Calculated properties

GaAl3P4 (P-43m, #215), Ce substituting for Al (Ce_{Al}), alloy with ordered site occupancies by r²SCAN → unpaired electron count at charge +1 0.0, unpaired electron count at charge 0 1, on-site magnetic moment of Ce in the 0 charge state, integrated over the PAW sphere 0.93 μB
shorted capacitor with a tetragonal PbTiO3 (001) ferroelectric layer (P4mm) on SrRuO3(001) and under SrMoO3(001), each electrode SrO-terminated at the film, 17 cation planes thick, ending in TiO2, cubic perovskite SrRuO3 and cubic perovskite SrMoO3 strained to fit the film, abrupt single-domain model, polarized away from the top interface by r2SCAN+rVV10 (remark: not checked against measurements) → εzz at the film center (relative to bulk at the same in-plane lattice) -2.3 %, mean out-of-plane polar cation–anion displacement δz in the bulk crystal 0.41 Å
a free-standing (110) film of 6 cation layers cut from rutile (P42/mnm) SnO2, 2×1 cell, bare, doped with 2 In for Sn and 1 O vacancy per 43 Å² cell, dopants in the second cation layer by r2SCAN on r2SCAN+rVV10 geometries (remark: the same calculation in r2SCAN+rVV10 missed its lab check) → E_seg of In from mid-film, negative = favorable -0.094 eV per In
Ni(CH2CHCH)Cp adsorbed on Ni/Si-terminated NiSi(010) (axes b < a < c) by rev-vdW-DF2 (remark: an adsorbate's ring lies on the surface, and has nearly left its metal) → sum of net atomic Bader charges over the adsorbate -2.25 e, work function shift on adsorption at 1 adsorbate per 1.16 nm² -0.90 eV, upper end of the adsorbate's harmonic vibrational spectrum 3073 1/cm
WC-type TaN, He diffusing interstitially, path: the lowest for long-range travel along one line by r²SCAN (remark: a doubtful electronic state; not checked against measurements) → minimum eigenvalue of ΔPij = Pij(saddle) − ⟨Pij(ground state)⟩, averaged over orientations, P being the elastic dipole tensor (positive for expansion) -3.0 eV, intermediate principal component of the activation elastic dipole, saddle point minus orientation-averaged ground state (positive if it expands the crystal) 1.7 eV, largest principal value of the saddle-point elastic dipole tensor relative to the orientationally averaged ground-state dipole tensor (positive for lattice expansion) 1.7 eV
O penetration into Pt(111), most weakly bound O adatom at a coverage of 10.6 atoms/nm² (5 per cell), the rest remaining adsorbed, from its most stable surface site to its most stable subsurface site within 2.15 Å of the surface by RPBE + harmonic transition-state theory on rescaled rev-vdW-DF2 geometries and vibrations (remark: not checked against measurements; the layer reconstructs the surface, and other reconstructions may be lower) → log₁₀ k (T = 200 °C, k in s⁻¹) -5.8, log₁₀ k (T = 300 °C, k in s⁻¹) -2.5, log₁₀ k (T = 400 °C, k in s⁻¹) -0.2
clean (110) surface of GaP, reaction Be (adatom) + Ga (top layer) → Be (top layer) + Ga (adatom) (an adatom's exchange into the top layer), 1.25 nm² simulation cell by RPBE//r2SCAN+rVV10 (remark: not checked against measurements) → reaction barrier 0.39 eV, reverse activation energy 1.73 eV
non-crystalline Ga-Zn oxide of metal composition Ga:Zn = 2:1, O atom (bonded to 1 Ga and 2 Zn at 1.82 to 1.94 Å), pristine, quenched model 3 by HSE06 on r2SCAN geometries (remark: such values missed their lab check; a learned potential made the glass) → C_Q (e²qQ/h) of ¹⁷O 4.30 MHz
(110) surface of molybdenum with a 2×1 superstructure of oxygen in threefold hollows at half-monolayer coverage, Cl atom (bonded to W, and to 3 Mo of the surface) of intact adsorbed WCl5, adsorbed at an areal density of 0.89/nm² by PBEsol ΔSCF on r2SCAN+rVV10 geometries (remark: not checked against measurements; partly dissociated, with a bond stretched by over 18%; at best metastable, as a reacted form is lower) → Cl 2p3/2 BE shift (after adding the work function of the surface without adsorbates, reference: Cl attached to H in HCl vapor) -3.00 eV
reactant complex of the gas-phase ligand exchange Ru(acac)2(CO)2 + BH3 → RuH(acac)(CO)2 + BH2OC(CH3)(CHC(CH3)(O)), singlet; acac: acetylacetonate by PW6B95-D3(BJ)//ωB97X-D3(BJ) (remark: not checked against measurements) → enthalpy change from the free reactants at 298 K -74.9 kJ mol⁻¹
amorphous In-Ga oxide (In:Ga = 2:1), O atom (bonded to 2 In and 1 Ga; 3.11 Å from the defect) at an O vacancy holding one H (charge -1; as H on metal; the missing O was bonded to 1 In and 2 Ga; nearest metals Ga at 1.7 Å, Ga at 1.9 Å, In at 1.9 Å, In at 3.2 Å and In at 3.3 Å) by r²SCAN (remark: not checked against measurements; a learned potential made the glass; it may ionize in a larger cell; metals trap two of the electrons, and in HSE06 such forms are almost never as stable as charge +1; without the cell's charged background, about 0.2 eV higher per unit of positive charge; with the core hole its sign may differ) → initial-state oxygen 1s core-electron binding energy minus its mean value in the film without defects -0.36 eV, O 1s binding energy shift in the initial-state approximation, relative to the same atom without the defect -0.29 eV
adsorbed Mo(C6H6)2 on tetragonal MoSi2(112) (Si termination, 4.8 H/nm² preadsorbed), periodic surface cell of 1.65 square nanometres by rev-vdW-DF2 → longest intra-adsorbate Mo-C bond length 2.31 Å, C–C bond length in the adsorbate 1.42 Å
gaseous TaCl4(NiPr2), name: tetrachloro(diisopropylamido)tantalum by r2SCAN-D4//ωB97X-D3(BJ) (remark: not checked against measurements) → VIE 8.73 eV, VEA 1.45 eV, EA_ad 1.71 eV, VDE of the anion 1.91 eV
non-crystalline In-Zn oxide of metal composition In:Zn = 1:2, O atom (bonded to 2 In and 2 Zn; 2.44 Å from the defect) at an O vacancy (charge +2; the missing O was bonded to 1 In and 3 Zn; nearest metals Zn at 2.3 Å, In at 2.4 Å, Zn at 2.8 Å, Zn at 2.9 Å and Zn at 3.0 Å) by r²SCAN (remark: such values missed their lab check; a learned potential made the glass) → C_Q (e²qQ/h) of ¹⁷O -4.56 MHz, asymmetry parameter of the nuclear quadrupole interaction 0.31
non-crystalline Ga-Zn oxide of metal composition Ga:Zn = 5:1, O atom (bonded to 3 Ga; 2.79 Å from the defect) at an O vacancy (charge 0; the missing O was bonded to 2 Ga and 1 Zn; nearest metals Ga at 1.6 Å, Ga at 1.6 Å, Zn at 2.3 Å, Ga at 2.9 Å and Ga at 3.2 Å) by HSE06 on r2SCAN geometries (remark: such values missed their lab check; a learned potential made the glass) → C_Q (e²qQ/h) of ¹⁷O 5.65 MHz
clean Ge(001) 2×1, reaction GeH3C4H9(g) → GeH2C4H9* + H* (dissociative adsorption) at neighbouring atoms of two dimers in one row (bare Ge and bare Ge), 2.56 nm² simulation cell by r2SCAN+rVV10 → transition-state interatomic distance of the Ge–Ge bond made in the reaction 2.97 Å, transition-state interatomic distance of the H–Ge bond made in the reaction 1.76 Å, TS bond length of the Ge–H bond that is cleaved 1.82 Å, lower bound on the imaginary vibrational wavenumber of the transition state 292 1/cm
bare Ir(111), C atom (bonded to H, 2 C and Ru; C-C 1.50 Å, C-Ru 2.16 Å) of intact adsorbed RuCp2, coverage 0.98 per nm² by r2SCAN+rVV10 (remark: partly dissociated, with a bond stretched by over 18%; at best metastable, as a reacted form is lower) → d(C–H) 1.10 Å, height relative to the topmost heavy atom of the surface before adsorption 2.7 Å
Mg-substituted ZnS in the zinc blende structure, with a Mg cation site fraction of 41.7%, unstressed, disorder represented by a single Zn28Mg20S48 quasirandom cell by r2SCAN+rVV10 → mean Bader charge on Zn atoms 0.97 e, mean Bader charge on Mg atoms 1.67 e, mean Bader charge on S atoms -1.26 e
InAs (F-43m) with 6.25% of the As atoms replaced by Sn (1.1×10²¹ cm⁻³), non-SOC calculation, ordered array of charge-neutral dopants, undoped r2SCAN+rVV10 cell parameters by HSE06 on r2SCAN geometries (remark: not checked against measurements; the mass is rough, as the band is strongly mixed) → v_doped/v_undoped (band velocity at the Fermi surface, supercell folding corrected) 1.04
adsorbate-free CoSi2(111) cut to expose an intact Si-Co-Si sandwich layer, C atom (bonded to H, 2 C and Zr) of intact adsorbed ZrCp(NMe2)3, adsorbed at an areal density of 0.91/nm² by RPBE ΔSCF on r2SCAN+rVV10 geometries (remark: its lab check passed, but had no case like this; partly dissociated, with a bond stretched by over 18%; a charge-transfer final state, so the main line may lie higher) → EB(C 1s) (EF = 0, calibrated to one experimental line) 283.94 eV
Ru (Fm-3m, #225), relaxed [111] tensile loading at a fixed hydrostatic pressure of −2 GPa, stress and strain measured from equilibrium at that pressure by r²SCAN → frequency of the softest non-translational phonon mode in a small supercell under 2.5% tensile strain (negative values denote imaginary modes) 1.23 THz
bilayer of a-HfO2 on top of a-Al2O3, O atom (bonded to 2 Al at 1.74 to 1.76 Å with an angle of 112°; 3.4 Å from the defect's centre; 4.8 Å into the amorphous Al2O3 from the other interface) at an O vacancy (charge 0; 5.1 Å into the amorphous Al2O3 from the interface) in a stack by PBEsol ΔSCF on HSE06 geometries (remark: atoms' shifts narrowly missed their lab check; one small model of the interface) → O 1s chemical shift relative to the same atom in the absence of the defect -0.05 eV, initial-state component of the O 1s CLS vs. the same atom in the defect-free cell 0.00 eV, final-state component of the O 1s CLS vs. the same atom in the defect-free cell -0.05 eV
inward diffusion of H at the stepped Rh(211) surface, the most weakly bound atom of an adsorbed layer of 9.9 H atoms/nm² (7 per cell), with the others left on the surface, from its most stable site up to 2.15 Å deep to that 2.15 to 4.3 Å deep by r2SCAN+rVV10 on rescaled rev-vdW-DF2 geometries (remark: not checked against measurements; the slab may have a lower magnetic state) → overall activation barrier Ea (not ZPE-corrected) 0.48 eV
monoclinic HfO2 (P21/c) alloyed with Ba and Mo at 6.25% and 6.25% of the metal sites, respectively, unstressed, disorder represented by a single Hf28Ba2Mo2O64 quasirandom cell by GGA-PBEsol (remark: not checked against measurements) → energy difference from the polar Pca2_1 phase, E − E(Pca2_1) -29.6 meV per formula unit